{"formula": "CuSbSe(0 1 0) surface", "sg": "No. 62", "case": "film thickness 6.1 Å", "xc": "HSE06", "electron affinity [eV]": 4.1}